[MACE-MPA-0 (machine-learned potential)] TiHf2NbC2 (space group Pm): bulk modulus K = 156 GPa
[DFT (r2SCAN)] TiGeSi (space group F222): room-temperature resistivity = 13.7 uOhm cm
[AM05] Ta2NiIrPt2Zn2 (space group C222): enthalpy of formation = -0.48 eV/atom
[AM05] ScBiSbInO6 (space group R3), at 8 GPa: calculated band-gap energy = 2.50 eV